DFT results

crystal	case	method	remark	quadrupole coupling C_Q of ⁶⁷Zn [MHz]
amorphous InGaZnO4 (a-InGaZnO4)	Zn atom (bonded to 4 O; 3.23 Å from the defect) at an O vacancy holding two H (charge +2; as one H on metal and a hydroxyl; the missing O was bonded to 2 In, 1 Ga and 1 Zn; nearest metals Ga at 2.0 Å, In at 2.2 Å, Zn at 2.5 Å, In at 2.5 Å and Zn at 3.2 Å)	LAK on r2SCAN geometries	such values missed their lab check; a learned potential made the glass	-24.6